DFT results

When the gas-phase reaction Si(OMe)3(SMe) → Si(OMe)3 + SMe is calculated with r2SCAN-D4//PBE0-D3(BJ) (remark: not checked against measurements), the ΔH_diss(298 K) of the bond is 367.3 kJ/mol.
We ran HSE06 on r2SCAN+rVV10 geometries on a free-standing (110) film of 7 cation layers cut from polar orthorhombic (Pca21) ZrO2 (polar axis c, bare) (remark: this method missed its lab check; the k-mesh can miss a band edge) and found that its ionisation potential from the bulk valence band maximum at the higher-vacuum-level face is 6.93 eV and its ionization energy from the bulk VBM at the surface with the lower vacuum level is 6.78 eV.
When the electron-induced breakup of a free NbH5 molecule into structurally rearranged NbH4⁺, a neutral hydrogen atom and 2 outgoing electrons is calculated with CCSD(T)//ωB97X-D3(BJ) (remark: not checked against measurements), the reaction threshold energy from thermochemistry at 0 K is 10.16 eV.
When Al(CH3CH(CH2)CH3)3Cl on Al-terminated RuAl(100) is calculated with rev-vdW-DF2, the q_Bader(ads) is -1.06 e, the work function change upon adsorption at one adsorbate per 1.61 nm² is 0.42 eV and the highest harmonic vibrational frequency of the adsorbate is 3013 cm-1.
We ran optB88-vdW//rev-vdW-DF2 on the reaction Co(Cp)* + O* → Co* + cyclo[CH(O)CHCHCHCH]* on Co(0001) (remark: this method puts whole depositions too far uphill) and found that its reaction energy for separately adsorbed reactants and products is 1.41 eV.
When gaseous MnCl(CO)5⁺ (doublet, cation of: pentacarbonylchloromanganese) is calculated with ωB97M-V//ωB97X-D3(BJ) (remark: a ground state's spin is unsure), the electronic energy of the sextet relative to the doublet is -0.03 eV.
When a H interstitial defect neighboring F incorporated on the O sublattice (H_{i}–F_{O}) in corundum (aluminium oxide) (charge -1, spin 1/2, about C1 symmetry, nucleus: F with 2 Al at 1.82 to 1.95 Å and 1 H at 2.00 Å, part of the defect, 2.87 Å from the atom with the most spin) is calculated with DD-PBE0 on HSE06 geometries (remark: this charge is never the stable one), the Fermi contact hyperfine constant for ¹⁹F is 337 MHz, the anisotropic ¹⁹F hyperfine constant b (A∥ = a + 2b) is 89.3 MHz and the Voronoi spin population of the atom is 0.072 electrons.
When the (11-20) twin boundary in WC-type MoP is calculated with RPBE (remark: not checked against measurements), the grain boundary energy per unit area is 0.830 J/m².
When wurtzite-structure Al0.75Sc0.25N containing 4.17 at.% calcium and 4.17 at.% zirconium relative to total cations (cell and ions relaxed to zero stress, one Al32Sc12Zr2Ca2N48 SQS cell, single ferroelectric domain) is calculated with hybrid DFT (HSE06) (remark: the same calculation in r2SCAN+rVV10 missed its lab check), the piezoelectric tensor component d33 is 18.2 pm/V, the piezoelectric tensor component d31 is -6.8 pm/V, the piezoelectric tensor component d15 is -3.0 pm/V and the effective d33,f of a film clamped by its substrate, along c is 10.36 pm/V.
We ran DFT (r2SCAN) on In substituting for Si at the 30° Si-core basal Shockley partial in hexagonal silicon carbide (SiC) in P63mc (4H polytype, Burgers vector 1/3⟨1-100⟩, line along ⟨11-20⟩, glide plane (0001), core structure: glide set, with its core atoms paired along the line, one defect per 12.3 Å of line) and found that its d_min(In–X) in bulk, X = any neighboring atom, charge state -1 is 2.12 Å and its q_Löwdin(In), bulk, defect charge -1 is 0.66 e.
We ran HSE06 on r2SCAN geometries on an In atom (neighbours O at 2.10, 2.11, 2.12, 2.19 and 2.43 Å; nearest metal Ga at 3.33 Å; 2.53 Å from the defect) at an O vacancy (charge +1; the missing O was bonded to 3 In and 1 Ga; nearest metals In at 2.1 Å, In at 2.3 Å, Ga at 2.3 Å, In at 2.5 Å and Ga at 3.4 Å) in amorphous InGaZnO4 (remark: a learned potential made the glass; it may ionize in a larger cell; this form is never the stable one in HSE06) and found that its atomic s spin population ρs in the PAW sphere is 0.027 electrons, its p-projected spin density integrated over the atomic PAW sphere is 0.001 electrons and its spin-up minus spin-down d occupation in the atom's PAW sphere is 0.000 electrons.
When C on N's site in alpha-Si3N4 in P31c (on the 2a site with 3 Si neighbours at a mean 1.73 Å) is calculated with DFT (r2SCAN), the nearest-neighbour C–N distance, charge state +1 is 1.65 Å and the C displacement from the ideal lattice site, charge state +1 is 0.59 Å.
When interstitial N at the coincidence interface of C54 TiSi2(001) with two sheets of graphene (one solute atom per 0.59 nm², matched at 1:4 surface cells, rotated by 0.1°, graphene strained by -2.8% and -3.4%, with a the shortest axis and c the longest) is calculated with r2SCAN+rVV10 (remark: the same calculation in r2SCAN missed its lab check; an idealized interface, with no sites tried inside the graphene; may not be fully relaxed), the solute-induced change in the work of separation per solute atom in the Rice-Wang model, solute on the TiSi2 side after fracture (negative = embrittling) is -0.36 eV and the areal change in work of separation caused by the solute (negative if embrittling), solute on the TiSi2 fracture surface is -0.10 J/m².
When antipolar orthorhombic (Pbca) ZrO2 with Ge on 12.5% of the cation sites, with the dopants clustered on neighbouring sites (no external stress, supercell composition Zr28Ge4O64) is calculated with HSE06 on r2SCAN+rVV10 geometries (remark: not checked against measurements), the highest occupied energy level vs. that of the polar Pca2_1 polymorph, aligned on the anions is 0.17 eV and the anion-aligned conduction band edge, with the polar Pca21 phase's conduction band edge as zero is -0.12 eV.
We ran DFT (PBEsol) on the Ti vacancy on Al/Ti-terminated L10 TiAl(101) (unreconstructed surface) (remark: the same calculation in r2SCAN missed its lab check on pure metals' adatoms; a lower path may exist; may include the magnetism of the slab's underside; uses lower magnetic states in which it wasn't relaxed) and found that its migration barrier perpendicular to [010] is 2.75 eV and its activation energy for diffusion perpendicular to [010] (formation + migration), stoichiometric crystal at 300 °C is 3.60 eV.
We ran r2SCAN+rVV10//rev-vdW-DF2 on the reaction Ir(CH2CHCH2)(CO)3* → Ir(CO)3* + CH2CHCH2* on Si-terminated IrSi(011) (axes b < a < c) (remark: the same calculation in rev-vdW-DF2 missed its lab check) and found that its activation energy from the adsorbed reactant is 0.35 eV and its TS energy vs. gas-phase reactant is -3.19 eV.